DFT results

When a Si monovacancy in α-quartz SiO$_{2}$ (No. 154) (in the q = 0 charge state) is calculated with r2SCAN, the Bader charge of O (one atom 4.4 Å from the defect's centre) is -1.61 e, the Bader charge of Si (one atom 4.7 Å from the defect's centre) is 3.23 e and the Bader charge of Si (one atom 5.0 Å from the defect's centre) is 3.22 e.

When the reaction [C5HF6O2]* + MoCl5 → Cl* + [C5HF6O2]MoCl4 at a full inhibitor layer of hexafluoroacetylacetone (enol) (bound by Hhfac + NH2* → C5HO2F6* + NH3; 1.7 per nm²) on non-crystalline Si$_{3}$N$_{4}$ with 4.3 surface NH$_{2}$ and 4.3 surface NH per square nanometer (at a gas pressure of 10 Pa, in a 1.16 nm² simulation cell) is calculated with transition-state theory on HSE06-D3(BJ)//r2SCAN+rVV10 (remark: not checked against measurements; a higher saddle may lie on the way; its edge-sharing tetrahedra may be unusually reactive; its electronic state is in doubt; one patch of a glass that a learned potential made; the slab has a lower form; with estimated vibrations), the log10 of the rate constant of the reaction from the adsorbed state in s⁻¹ (400 °C) is -6.1.

We ran scalar-relativistic r2SCAN on an isolated pair of neutral Co and Cs atoms (lowest electronic state found, spin-unrestricted) and found that its expectation value of S² (2.2 Å apart) is 2.07 and its expectation value of S² (2.4 Å apart) is 2.05.

When the reaction Al* + 3 F* + 2 Hhfac(g) → Al vacancy + AlF(hfac)2(g) + 2 HF(g) at a top Al atom (originally bonded to 5 F) on (11$\bar{2}$0)-oriented α-AlF$_{3}$ (1.39 nm² slab cell) is calculated with ωB97M-V//r2SCAN+rVV10 (remark: r2SCAN+rVV10 missed its lab check on which materials etch), the overall reaction energy per atom removed is 2.98 eV.